DFT results

Task: estimate the HSE06 hybrid DFT result for Cu6 Ni1 (C2/m).
Answer: DOS within ~0.2 eV of E$_{F}$ 0.275 states/eV per atom

Q: What does DFT (PBEsol) give for Ru7Co (Fm-3m) (+1.6% biaxial strain in the (001) plane, other dimensions held)?
A: The DOS within ~0.2 eV of E$_{F}$ is 1.109 states/eV per atom, the strain energy E$_{s}$ is 15.28 meV/atom and the mean in-plane stress σ$_{∥}$ (positive = tensile) is 11.17 GPa.

Task: estimate the DFT (PBEsol) result for K1 La1 O6 Ru2 (P4/mmm).
Answer: DOS within ~0.2 eV of E$_{F}$ 0.690 states/eV per atom, spin polarisation in the vicinity of the Fermi level 7.12 % and highest spin magnetic moment among all atomic sites 0.188 μ_B

Q: What does mBEEF give for C2 Lu1 Pt1 (P4/nmm)?
A: The DOS within ~0.2 eV of E$_{F}$ is 0.240 states/eV per atom.